DFT results

| compound | symmetry | system | theory | remark | result |
|---|---|---|---|---|---|
| GeSb2S4 | R3m | neutral native antimony interstitial, 28-atom cell | rev-vdW-DF2 | - | largest displacement of a host atom 1.101 angstrom |
| Ti2SiGe | P2/m | (110) facet, 9.1 Å film | DFT (PBE) | - | surface energy γ 1.22 J/m² |
| TaV2Nb3N6 | P-62m | - | DFT (PBE) | - | mean atomic volume 10.2 Å³ per atom |
| Th3Al2 | P4/mbm | Sr substituting for Th (14-fold site), 1 in 18 | SevenNet-0 (machine-learned potential) | doubtful: it relaxed to a cell whose proportions differ from the given one's by over 8% | substitution energy E_sub 0.67 eV |
| TiMoS4 | P-6m2 | - | GFN1-xTB (tight binding) | - | average DOS within approximately ±0.4 eV of the Fermi level 0.305 states/eV per atom |
| cubic Laves phase HfZn2 | - | neutral boron interstitial, 24-atom cell | DFT (r2SCAN) | - | average DOS within approximately ±0.4 eV of the Fermi level 0.709 states/eV per atom |
| Zr2CN | R-3m | niobium substituting for zirconium, 1 in 14 | DFT (PBEsol) | - | substitution energy E_sub 1.06 eV |
| PtAu | R-3m | (10-10) facet, 4.1 Å film | DFT (PBEsol) | - | average DOS within approximately ±0.2 eV of the Fermi level 0.928 states/eV per atom |